Simulation summary

compound, symmetry, case, theory, remark, result
Nb2TaC2, C2/c, -, r2SCAN+D3(BJ)-ATM, -, cell volume per atom 13 A^3/atom
CaZrSeO6, P312, -, BEEF-vdW, -, heat of formation -2.1 eV/atom
Al6Te2Se3S, P3m1, "+2% biaxial strain in the (0001) plane, other dimensions held", HSE06+D3, -, computed band gap Eg 1.8 eV
Ta3Ir3Ge2Si, P-62m, -, optB88-vdW, "doubtful: the average over energy may be far from the value at the Fermi level itself, and can even change the other way", density of states within about 0.2 eV of the Fermi energy 0.857 states/eV per atom